Calculated properties

Li2Zn4O5 (space group I-4) by r2SCAN -> mean energy of the longitudinal polar phonons 68 meV, electronic permittivity behind the polarons 3.84, static permittivity behind the polarons 9.0